hexagonal La$_2$O$_3$(0001) hydroxylated to 10.0 OH groups/nm², Zr atom (in C9H24N3Zr; bonded to 3 N, and to 2 O of the surface) of the adsorbed product of the step O-H* + Zr(NEtMe)4 → O-Zr(NEtMe)3* + HNEtMe, areal coverage of 0.83 per square nanometer by r²SCAN ΔSCF on r²SCAN+rVV10 geometries (remark: not checked against measurements; one of several forms of this termination; the surface is metastable, as it has a lower form; the product may have lower forms; less sure for a transition metal in a compound) → initial-state part of the Zr 3d5/2 shift (relative to Zr bonded to 4 N in gaseous Zr(NEtMe)4) -0.48 eV